When spiroffite-type Co2Te3O8 is calculated with r²SCAN+U (remark: not an altermagnet), the degree of spin polarisation of a current flowing in the best direction is 0.00 %, the maximum altermagnetic spin splitting is 0.00 eV and the mean altermagnetic band splitting is 0.000 eV.
We ran r²SCAN on quaternary Heusler VFeCoAl (No. 216) (remark: not an altermagnet) and found that its degree of spin polarisation of a current flowing in the best direction is 0.00 %, its maximum altermagnetic spin splitting is 0.00 eV and its mean altermagnetic band splitting is 0.000 eV.
We ran r²SCAN+U on the copper magnesium vanadium oxide Cu3MgV4O14 (No. 1) (remark: not an altermagnet) and found that its degree of spin polarisation of a current flowing in the best direction is 0.00 %, its maximum altermagnetic spin splitting is 0.00 eV and its mean altermagnetic band splitting is 0.000 eV.
When FeTiO3 (P-1) is calculated with r²SCAN+U (remark: not an altermagnet), the degree of spin polarisation of a current flowing in the best direction is 0.00 %, the maximum altermagnetic spin splitting is 0.00 eV and the mean altermagnetic band splitting is 0.000 eV.
We ran r²SCAN+U on the copper iron oxide Cu5FeO8 (No. 2) (remark: not an altermagnet) and found that its degree of spin polarisation of a current flowing in the best direction is 0.00 %, its maximum altermagnetic spin splitting is 0.00 eV and its mean altermagnetic band splitting is 0.000 eV.
We ran r²SCAN on the lanthanum nickel boride La3Ni13B2 (No. 191) (remark: not an altermagnet) and found that its degree of spin polarisation of a current flowing in the best direction is 0.00 %, its maximum altermagnetic spin splitting is 0.00 eV and its mean altermagnetic band splitting is 0.000 eV.
When cubic nickel monoxide is calculated with r²SCAN+U (remark: not an altermagnet), the degree of spin polarisation of a current flowing in the best direction is 0.00 %, the maximum altermagnetic spin splitting is 0.00 eV and the mean altermagnetic band splitting is 0.000 eV.
We ran r²SCAN+U on B-phase vanadium(IV) oxide (remark: not an altermagnet) and found that its degree of spin polarisation of a current flowing in the best direction is 0.00 %, its maximum altermagnetic spin splitting is 0.00 eV and its mean altermagnetic band splitting is 0.000 eV.
We ran r²SCAN on La2Ni7 (R-3m) (remark: not an altermagnet) and found that its degree of spin polarisation of a current flowing in the best direction is 0.00 %, its maximum altermagnetic spin splitting is 0.00 eV and its mean altermagnetic band splitting is 0.000 eV.
When intermetallic Y3Fe4Al2 (No. 2) is calculated with r²SCAN (remark: not an altermagnet), the degree of spin polarisation of a current flowing in the best direction is 0.00 %, the maximum altermagnetic spin splitting is 0.00 eV and the mean altermagnetic band splitting is 0.000 eV.
When the bismuth chromium oxide Bi14CrO24 (No. 1) is calculated with r²SCAN (remark: not an altermagnet), the degree of spin polarisation of a current flowing in the best direction is 0.00 %, the maximum altermagnetic spin splitting is 0.00 eV and the mean altermagnetic band splitting is 0.000 eV.